Calculated properties

Within r²SCAN+SOC, Na substituting for Ge in stannite Cu2CdGeSe4 (I-42m) (1 in 4) is found to have a ΔE_sub of 0.59 eV. A substitutional Zr impurity at the Ta site (Zr_Ta) in Cu3Au-type Ir3Ta (1-in-8 replacement) was studied in DFT-PBEsol, where its ΔE_sub equals -0.40 eV. Within DFT-PBEsol, a substitutional Ir impurity at the Al site (Ir_Al) in chalcopyrite AlCuSe2 (1-in-10 replacement) (remark: doubtful) is found to have a ΔE_sub of 3.71 eV. A substitutional Sr impurity at the Ba site (Sr_Ba) (6-fold site) in RhBa4O6 (#139) (1-in-12 replacement) was studied in DFT-PBEsol, where its ΔE_sub equals -0.14 eV.